DFT results

pristine Cu(111) compared to a-SiO2 with a surface OH density of 4.1 per nm², initial uptake of bis(cyclopentadienyl)cobalt after the inhibitor bis(dimethylamino)dimethylsilane (100 Pa; a layer with a one-molecule gap in each cell wherever it stays), under 10 Pa of precursor
functional: transition-state theory on rev-vdW-DF2//r2SCAN+rVV10 (no better than guessing on published processes)
remark: this method missed its lab check on sticking probabilities; first steps on ideal surfaces, not a film's selectivity; one patch of a glass that a learned potential made; the slab has a lower form; this approach missed its lab check on selectivity; uptake on Cu(111) may be too high; uptake on SiO2 is rough
log10 of the uptake rate on Cu(111) over that on SiO2 (150 °C): 9.2
log10 of the uptake rate on Cu(111) over that on SiO2 (250 °C): 7.4